DFT results

CdPdAu6 (space group I4/mmm), at 6 GPa / r2SCAN / ΔV/V: -3.602 %
HfSeTe (space group P3m1), at 3 GPa / r2SCAN+rVV10 / ΔV/V: -7.712 %
AlHg2AgTe4 (space group I-42m), at 3 GPa / HSE06 / ΔV/V: -5.869 %
ScAgO2 (space group P63/mmc), at 16 GPa / r2SCAN / ΔV/V: -9.428 %
In3NPAs (space group P3m1), at 4 GPa / r2SCAN / ΔV/V: -4.751 %
InGaN2 (space group R-3m), at 3 GPa / r2SCAN / ΔV/V: -1.367 %
SiBr3 (space group R-3), at 3 GPa / HSE06+D3 / ΔV/V: -22.42 %
Cd5MgS2Te4 (space group P3m1), at 3 GPa / HSE06 / ΔV/V: -5.880 %